beta-Ga2O3 (space group C2/m), Nb on Ga's site, on the Ga site with 6 O neighbours at a mean 2.00 Å, net spin 0 μB at charge +2 and 1 μB at charge +1; HSE06 hybrid DFT; configuration-coordinate difference ΔQ between the q = +2 and q = +1 equilibrium geometries 1.88 amu^½ Å; peak atomic displacement for the +2/+1 charge-state pair 0.12 Å
α-cristobalite SiO2(101) with 4.9 single silanols per nm², band of the Si-O stretch of OH bonded to Si (mixed with the bend of OH bonded to Si; antisymmetric Si-O stretch of OH bonded to Si; 5 modes per cell) at the reacting site before the step Si-O-H* + HfCl4 → Si-O-HfCl3* + HCl (earlier: SiCl4 binds at O-H and loses Cl as HCl, then H2O replaces the grafted group's Cl with OH, releasing HCl (three times)), 1.6 nm² cell; GGA-PBEsol (remark: not checked against measurements); infrared intensity per cell for polarization perpendicular to the surface 190 km/mol
a free-standing (100) film of 8 cation layers cut from rock salt (Fm-3m) AlN, 2×2 cell, with 2 HF taken up on each face per 32 Å² cell; one-shot HSE06 on r²SCAN+rVV10 orbitals and geometries (remark: not checked against measurements; it may have no barrier to the lower form; sensitive to the arrangement of H; only metastable; the k-mesh can miss a band edge); ionisation energy I (mean of top and bottom faces) 8.50 eV; electron affinity averaged over both surfaces 2.91 eV; calculated band gap (counting any surface states) 5.59 eV
ferroelectric orthorhombic hafnium dioxide, F(O)–Ti(Hf) pair, charge 0, spin 1/2, on the O site with 3 Hf at a mean 2.10 Å, about C1 symmetry, nucleus: Ti with 6 O at 2.04 to 2.39 Å and 1 F at 2.15 Å, part of the defect and with the most spin; HSE06 hybrid DFT (remark: transition-metal guests' couplings missed their lab check; much of the isotropic part may be the PAW potential's error; the electron may be partly the host's own; the orbital term is left out, and may be large); ⁴⁷Ti hyperfine matrix eigenvalue with the smallest absolute value 27.2 MHz; principal value of A(⁴⁷Ti) with the second-largest magnitude 30.0 MHz; largest-magnitude principal value of the ⁴⁷Ti hyperfine tensor 83.1 MHz; a_iso^core(⁴⁷Ti) 62.5 MHz
clean (010)-oriented NiSi surface (Pnma convention, b shorter than a and c), surface Si atom (bonded to 4 Ni and Si, and to N of the adsorbate; 0.1 Å above the adsorbate-free surface's top heavy atom; one of 2 alike) beside reacted Ta(NMe2)5 (split into C8H24N4Ta (on Ni and Si) and C2H6N (on Ni and Si)), surface coverage 0.44 nm⁻²; RPBE ΔSCF on r²SCAN+rVV10 geometries (remark: its lab check passed, but had no case like this; the thin slab distorts; the surface is metastable, as it has a lower form; other products may be lower); E_B(Si 2p3/2) (E_F = 0, calibrated to one experimental line) 99.95 eV; binding energy offset of the silicon 2p3/2 photoemission peak from the substrate's own peak 0.27 eV
gas-phase ligand-exchange TS for RhCl₃ + GeH₄ → RhHCl₂ + GeH₃Cl, singlet PES, step 2/2; ωB97X-D3(BJ); length of the Rh–Cl bond that is cleaved in the reaction 2.32 Å; Mayer bond order for the rhodium–chlorine bond that undergoes cleavage in the reaction 0.70; length of the Ge–H bond that is cleaved in the reaction 2.29 Å; Mayer bond order for the germanium–hydrogen bond that undergoes cleavage in the reaction 0.07; d(Rh–H) for the bond formed by the reaction 1.49 Å; rhodium-hydrogen bond order from Mayer analysis for the bond that the reaction forms 0.87
rutile germanium oxide (space group No. 136), N(O)–N(O) pair, C1-symmetric defect with net charge +2; r2SCAN meta-GGA; d(N–N) at the defect 1.228 Å; total magnetic moment (spin contribution) 0 μB
zinc-blende SiGe (space group F-43m), Sn on Ge's site next to a vacancy of Si, an ordered alloy, charge +1, spin 1/2, about Cs symmetry, nucleus: Ge with 3 Si at 2.40 to 2.44 Å, 3.86 Å from the atom with the most spin, mean of 2 alike; HSE06 hybrid DFT (remark: sensitive to the k-mesh); integrated spin magnetization in the atom's Voronoi volume 0.080 electrons; PAW-sphere s spin population of the atom 0.007 electrons; atomic p spin population ρ_p (PAW sphere) 0.037 electrons; d contribution to the site's PAW-sphere spin magnetisation 0.001 electrons
In-Zn-O in the amorphous phase (In:Zn at. ratio 1:2), In atom (bonded to 5 O; 3.93 Å from the defect) at interstitial H (charge -1; as H on metal; nearest metals Zn at 1.7 Å, Zn at 1.8 Å, In at 2.9 Å, Zn at 3.0 Å and Zn at 3.2 Å); r2SCAN meta-GGA (remark: such values missed their lab check, which had only other elements; a learned potential made the glass; usually not the lowest form at this charge; the sign means little, as η is near 1); ¹¹⁵In quadrupolar coupling constant C_Q -147 MHz; asymmetry parameter η of the electric field gradient tensor 0.93
gaseous SnMe3(SiMe3), name: trimethyl(trimethylsilyl)tin; G0W0@ωB97X-D3(BJ)//ωB97X-D3(BJ); ionization energy of occupied level 1, counted from the highest, degenerate levels grouped 8.7 eV
initially bare Mo(211), after adsorbing 6.2 N per nm², reaction N(g) → N(surface), 0.97 nm² cell; rev-vdW-DF2//r²SCAN+rVV10 (remark: r2SCAN+rVV10 missed its lab check; r2SCAN+rVV10's magnetism here may be an artefact); average reaction energy from zero to this coverage -6.75 eV
hexagonal lanthanum(III) oxide (space group No. 164), Al(La)–Zr(La) pair, minimum-energy configuration at every charge state; DD-r²SCAN (remark: not checked against measurements); charge-state -1 relaxation volume, Fermi level pinned to the valence band edge -7.6 Å³; defect relaxation volume in charge state -1 at E_F = E_CBM -8.1 Å³; sensitivity of the defect formation energy to biaxial tensile strain in the (001) plane, charge state -1, electron chemical potential at the VBM 213 meV/%; minimum ∂E_form/∂ε over orientations, uniaxial tension along [100] with lateral relaxation, charge state -1, Fermi level at E_v -29 meV/%; maximum strain derivative of the defect formation energy over orientations, uniaxial tension along [100], charge state -1, Fermi level at the VBM 76 meV/%